Computed values

With SevenNet-l3i5 (machine-learned potential), we obtain for Y2NiZn [Amm2] a Voigt–Reuss–Hill shear modulus of 14.50 GPa, a Hill-averaged Young's modulus of 40.47 GPa, a Poisson's ratio (Voigt–Reuss–Hill average) of 0.395, a v$_L$ (polycrystal) of 3.860 km/s, a shear sound speed (polycrystalline) of 1.605 km/s and a Debye characteristic temperature from elastic data of 192.2 K.

Calculations on RbF$_2$ [I4/mmm] (ε_[100] = +1%, uniaxial) with r2SCAN yield an atomic volume of 19 Å³ per atom.

With vdW-DF3-opt1, we obtain for Ag3Pd [Pm-3m] (on the lattice of Ag3Cu) (remark: without LO-TO splitting) a top zone-centre optical mode of 211 cm-1.

Calculations on Rb2TlKH4 [Cmmm] with PET-OMAD-S (machine-learned potential) yield an atomic volume of 23 Å³ per atom.

Calculations on NiZrO$_3$ [R-3] with r²SCAN+rVV10 yield a maximum spin magnetic moment on a single atom of 1.685 μ_B.

Calculations on In3Ga2Al2Sb7 [I-4m2] with HSE06 (remark: without LO-TO splitting) yield a top zone-centre optical mode of 327 cm-1.

Calculations on PtNiS$_4$ [C2/m] with rVV10 yield a formation energy per atom of -0.4 eV/atom.

Calculations on Pd$_2$In$_2$Sn [P-3m1] with PBEsol yield an ab-plane ρ × λ of 14.41 10⁻¹⁶ Ω m², a bulk resistivity × MFP, c direction of 28.66 10⁻¹⁶ Ω m², a Poisson's ratio (Voigt–Reuss–Hill average) of 0.339, a v$_L$ (polycrystal) of 4.092 km/s, a shear sound speed (polycrystalline) of 2.017 km/s and a Debye characteristic temperature from elastic data of 248.8 K.

With HSE06, we obtain for GePbS4 [I-4] a formation energy per atom of -0.2 eV/atom.

Calculations on wurtzite MgSe [P6$_3$mc] with HSE12 yield a calculated direct band gap of 3.979 eV. Measurements on MgSe (zinc blende, F-43m) find a band gap of 4.05 eV (300 K).

With PBEsol, we obtain for HfZr3Pd2 [P4mm] (at 2 GPa) a softest optical mode frequency at q = 0 (negative if unstable) of 73.71 cm-1.

With LDA, we obtain for VFeBi [P6$_3$/mmc] a mean density of states in a window of roughly ±0.2 eV centred on E$_F$ of 1.565 states/eV per atom.

With HISS, we obtain for K$_2$V$_2$Br$_5$Cl [Amm2] (remark: not the ground state) a conduction-band effective mass of 0.51 m_e.

With SevenNet-0+D3(BJ) (machine-learned potential), we obtain for BeMn$_3$S$_4$ [Cm] (remark: doubtful) a formation energy per atom of -0.7 eV/atom.

With PBEsol, we obtain for Ti6Nb2CN [Fm-3m] an atomic volume of 14 Å³ per atom.

Calculations on Pb4SnSe2Te3 [R3m] with GFN1-xTB (tight binding) yield a softest optical mode frequency at q = 0 (negative if unstable) of 10.91 cm-1.